Simulation summary

tetragonal Mo5Si3 (I4/mcm) / r²SCAN / near-Fermi-level density of states (DOS, window half-width ≈ 0.4 eV) 0.589 states/eV per atom